First-principles data

Q: What does transition-state theory on r2SCAN+rVV10 give for the reaction [C4H9S]* + MoO2(acac)2 → acac* + [C4H9S]MoO2(acac) (MoO2(acac)2 = bis(acetylacetonato)dioxomolybdenum) at a full inhibitor layer of butanethiol (bound by BuSH → C4H9S* + ½ H2; 5.6 per nm²), less one molecule per cell, on clean TiN (100) facet (in-plane cell area 1.78 nm², pressure of the gas 10 Pa) (remark: not checked against measurements; a higher saddle may lie on the way; a structure isn't fully relaxed; from a constrained structure, not a true saddle; the reference layer relaxed to a lower form; with estimated vibrations)?
A: The log10 of the reaction probability per collision (250 °C) is -28.2.

Task: estimate the transition-state theory on optB88-vdW//r2SCAN+rVV10 result for the reaction [C4H10O3P]* + Mo(PhEt)2 → [C4H10O3P]Mo(PhEt)* + PhEt (Mo(PhEt)2 = bis(ethylbenzene)molybdenum) at a full inhibitor layer of butylphosphonic acid (bound by BuPO3H2 + OH* → PC4H10O3* + H2O; 3.4 per nm²) on OH-terminated amorphous SiO2 (4.1 OH nm⁻²) (in-plane cell area 1.45 nm², pressure of the gas 10 Pa) (remark: not checked against measurements; from a constrained structure, not a true saddle; one patch of a glass that a learned potential made; the constraint may raise the top; the products lie above the transition state; the separated products may be too high; the slab has a lower form; with estimated vibrations).
Answer: log10 of the net rate per site in s⁻¹, ignoring competing reactions (250 °C) -17.6

Q: What does r2SCAN+rVV10 give for methoxo(methyl)bis(methylcyclopentadienyl)hafnium adsorbed on HfO2 (amorphous, 6.7 surface F per nm²) (slab cell with a surface area of 1.19 nm²) (remark: one patch of a glass that a learned potential made; the slab has a lower form)?
A: The change in the cell's dipole moment on adsorption (positive if its positive end points outward) is 0.90 e Å, the zero-point correction to the adsorption energy is 0.08 eV and the harmonic entropy of adsorption (250 °C, 1 bar) is -243 J/(mol K).

Task: estimate the r2SCAN+rVV10 result for MoCl5 adsorbed on a full inhibitor layer of (dimethylamino)dimethyl(3,3,3-trifluoropropyl)silane (bound by SiMe2(C2H4CF3)(NMe2) → SiC6H13NF3* + CH3*; 1.3 per nm²), less one molecule per cell, on pristine W(110) (slab cell with a surface area of 1.48 nm²) (remark: not checked against measurements).
Answer: molecular adsorption energy (negative if bound) -6.41 eV

Task: estimate the r2SCAN+rVV10 result for tricarbonyl(trimethylenemethane)ruthenium adsorbed on a full inhibitor layer of acetone (bound by acetone → C3H5O* + ½ H2; 4.4 per nm²) on pristine Ru(0001) (slab cell with a surface area of 1.57 nm²) (remark: it binds more strongly between the inhibitors).
Answer: shortest distance from the molecule's H to an inhibitor's H 2.17 Å, height of the precursor's Ru above the undisturbed layer's top heavy atom 1.7 Å and net Bader charge of the adsorbed molecule -0.02 e